DFT results

crystal; symmetry; functional; bulk modulus K [GPa]
Fe₅Ga₃; Cmmm, orthorhombic; DFT (r2SCAN); 144